revPBE+D3(BJ) predicts that a sheet of Mg2SnBr6 (C2/m) (1 layer) has an EA of 3.30 eV.

When MoS2 (P63/mmc) is measured, the electron affinity is 4 eV. PBE+D3(BJ) gives a sheet of rhombohedral molybdenum disulfide (5L) (remark: doubtful) an EA of 4.18 eV.

DFT (r2SCAN) gives the (11-20) surface of CdZnSe2 (R3m) (10.3 Å film) an EA of 4.03 eV.

HSE06@PBE gives a sheet of ordered InTe0.5Se0.5 (R3m) (3L) (remark: doubtful) an EA of 4.10 eV.

Experimentally, the (110) surface of AlSb (F-43m) has an electron affinity of 3.65 eV (single crystal, (110) face, photoelectric threshold minus gap). DFT (LDA) predicts that the (110) face of B3 aluminum antimonide (slab thickness = 19.8 Å) has an EA of 4.36 eV.

Measurements on La2O3 (P-3m1) find an electron affinity of 1.9 eV. DFT (r2SCAN) predicts that the (0001) surface of hexagonal La2O3 (P-3m1) (18.1 Å film) has an EA of 1.33 eV.

BLYP gives the (11-20) surface of NaScSTe (R3m) (6.0 Å film) an EA of 3.49 eV.

PBE+D3(BJ) gives the (11-20) face of ordered Cd0.4Zn0.6S (R3m) (slab thickness = 5.9 Å) an EA of 3.75 eV.